Simulation summary

## Ta migration along a Σ3 [1-10](111) symmetric tilt boundary of bcc-Mo
DFT-PBEsol results
remark: the same calculation in r2SCAN missed its lab check
E(substitutional Ta) − E(most stable Ta state there): 0.00 eV
energy of the Ta–vacancy complex on Mo sites above the most stable Ta configuration there: 0.88 eV
relative stability of the Ta interstitial/interstitialcy (energy above the lowest-energy Ta state there): 0.97 eV